Computed values

r²SCAN predicts that InNY3 in P63/mmc has a reflectance at 450 nm of 40 %, a reflectance at 550 nm of 43 %, a reflectance at 633 nm of 46 % and a reflectance at 650 nm of 45 %.
r²SCAN gives Sc4O in Cmce a shear modulus μ of 41.4 GPa, a Young's modulus E of 106 GPa, a ν of 0.28, a theoretical density of 3.36 g cm⁻³, a bulk modulus −V(∂P/∂V) of 79.9 GPa and an AU of 0.67.
r²SCAN+rVV10 predicts that GeN2I2 in C2/m has an in-plane electron effective mass of 0.27 m_0, an electron effective mass for density of states calculations of 0.81 m_0, an effective density of states in the conduction band at 300 K of 1.8e+19 per cm³, an energy separation between the two lowest conduction bands of 0.33 eV, a mh of 1.3 m_0 and a hole effective mass parallel to the layers of 0.87 m_0.
r²SCAN predicts that Zr3C2S in P63/mmc has an unscreened Drude ħω_p of 3.15 eV, a minimum unscreened plasma energy over polarizations of 2.44 eV, a lowest plasmon frequency of 20.50 eV, a localized surface plasmon resonance quality factor −ε1/ε2 at 633 nm of 0.02, a solar absorptance of an opaque sample of 49 % and a T_vis of a 10 nm film of 36 %.